Computed values

WC run on Cu3Bi2 (P-3m1) (remark: doubtful) finished: average DOS within approximately ±0.2 eV of the Fermi level = 0.391 states/eV per atom
PBE run on BGaSb2 (R3m) finished: average DOS within approximately ±0.2 eV of the Fermi level = 0.059 states/eV per atom
RPBE run on HfWTe8 (P422), (100) surface, 13.2 Å film finished: average DOS within approximately ±0.2 eV of the Fermi level = 0.585 states/eV per atom
PBE run on ordered TaAs0.5P0.5 (Imm2), (010) face, film 6.8 angstroms in thickness finished: average DOS within approximately ±0.2 eV of the Fermi level = 0.503 states/eV per atom
r²SCAN run on gamma-CuTi, (100) face, film 9.4 angstroms in thickness finished: average DOS within approximately ±0.2 eV of the Fermi level = 0.766 states/eV per atom
PBEsol run on titanium diantimonide (I4/mcm), (101) face, film 8.7 angstroms in thickness finished: average DOS within approximately ±0.2 eV of the Fermi level = 0.675 states/eV per atom
vdW-DF-C09 run on NRuW (P4/nmm) finished: average DOS within approximately ±0.2 eV of the Fermi level = 0.718 states/eV per atom
PBEsol run on Al4Ni3 (C2/m), (001) face, film 9.0 angstroms in thickness finished: average DOS within approximately ±0.2 eV of the Fermi level = 0.551 states/eV per atom
LDA run on Al2AuCu (P21/m), (100) face, film 6.2 angstroms in thickness finished: average DOS within approximately ±0.2 eV of the Fermi level = 0.337 states/eV per atom
PBEsol run on manganese metal (Fm-3m), (110) face, film 13.5 angstroms in thickness (remark: doubtful) finished: average DOS within approximately ±0.2 eV of the Fermi level = 1.417 states/eV per atom
PBE run on PdNiSi2 (P21/m), (010) surface, 5.1 Å film finished: average DOS within approximately ±0.2 eV of the Fermi level = 0.368 states/eV per atom
r²SCAN+rVV10 run on PdSe6Ta2 (C2/m), two-dimensional (2D) nanosheet, 2-layer finished: average DOS within approximately ±0.2 eV of the Fermi level = 0.117 states/eV per atom
r²SCAN run on Pt3Se4Te2 (P3m1) finished: average DOS within approximately ±0.2 eV of the Fermi level = 0.294 states/eV per atom
PBE run on YO (Fm-3m), (001) surface, 12.1 Å film finished: average DOS within approximately ±0.2 eV of the Fermi level = 0.442 states/eV per atom
LDA run on Mo3Sn, (0001) surface slab, roughly 9 Å in thickness, outermost Sn sites occupied by Cd finished: average DOS within approximately ±0.2 eV of the Fermi level = 0.907 states/eV per atom
PBEsol run on MoNTi (I-4m2), (100) face, film 6.3 angstroms in thickness finished: average DOS within approximately ±0.2 eV of the Fermi level = 0.848 states/eV per atom
PBEsol run on ordered W0.5Mo0.5O2 (Cmmm), (100) face, film 3.5 angstroms in thickness finished: average DOS within approximately ±0.2 eV of the Fermi level = 0.802 states/eV per atom
PBE run on CHf3N2 (Immm), (010) face, film 6.9 angstroms in thickness finished: average DOS within approximately ±0.2 eV of the Fermi level = 0.252 states/eV per atom
PBEsol+D3(BJ) run on AuAg (P-6m2), (11-20) surface, 8.7 Å film finished: average DOS within approximately ±0.2 eV of the Fermi level = 0.358 states/eV per atom
RPBE run on palladium (Fm-3m), (111) face, film 11.2 angstroms in thickness finished: average DOS within approximately ±0.2 eV of the Fermi level = 2.192 states/eV per atom
r²SCAN+SOC run on HfZrN (Pmn21), (100) surface, 8.2 Å film finished: average DOS within approximately ±0.2 eV of the Fermi level = 0.707 states/eV per atom
LDA run on LaCoAl4 (Pmma), (001) surface, 13.8 Å film finished: average DOS within approximately ±0.2 eV of the Fermi level = 0.437 states/eV per atom
PBEsol run on ordered PdSi0.5Ge0.5 (Pmc21), (010) face, film 18.5 angstroms in thickness finished: average DOS within approximately ±0.2 eV of the Fermi level = 0.379 states/eV per atom
PBEsol run on delta-TiH2 (Fm-3m), (110) surface, 13.9 Å film finished: average DOS within approximately ±0.2 eV of the Fermi level = 0.542 states/eV per atom